{"formula": "Cd2Bi2Te5", "sg": "No. 164", "case": "lattice fixed to that of Pb2Bi2Te5", "xc": "rev-vdW-DF2", "mean nearest-neighbour distance [angstrom]": 2.976, "average nearest-neighbor distance at the 3-coordinate Cd site [angstrom]": 2.757}
{"formula": "Pd5CoSi2Ge", "sg": "No. 38", "case": "-3% [100] uniaxial strain, lateral dimensions fixed", "xc": "PBEsol", "mean nearest-neighbour distance [angstrom]": 2.367, "min. Ge–1NN distance [angstrom]": 2.318, "longest center-to-vertex distance in the Ge coordination polyhedron [angstrom]": 2.640}
{"formula": "ZrTiNbN3", "sg": "P3m1", "case": "+3.6% shear strain between [11-20] and [0001]", "xc": "PBEsol", "mean nearest-neighbour distance [angstrom]": 2.138, "min. Ti–1NN distance [angstrom]": 2.090, "longest center-to-vertex distance in the Ti coordination polyhedron [angstrom]": 2.190}
{"formula": "Ba3Al2ZrO8", "sg": "Cm", "case": "on the lattice of Ba3Al2TiO8", "xc": "PBEsol", "mean nearest-neighbour distance [angstrom]": 2.045, "average nearest-neighbor distance at the 5-coordinate Zr site [angstrom]": 2.260}